Computed values

formula	space group	system	method	result
rhombohedral La₂MgNiO₆	R-3	(11-20) face, atoms: as cut, against: InP	r2SCAN+U+rVV10	ionization potential (semilocal DFT) 7.84 eV; electron affinity (semilocal DFT) 6.17 eV; electron injection barrier from InP (non-hybrid DFT) -1.85 eV; VBO for holes coming from InP (non-hybrid DFT) 2.46 eV; minimum band offset relative to InP (semilocal DFT) -1.85 eV
monoclinic Ga₃N₄Y	Cm	(010) face, atoms: as cut	r2SCAN+rVV10	ionization potential (semilocal DFT) 5.10 eV; electron affinity (semilocal DFT) 3.39 eV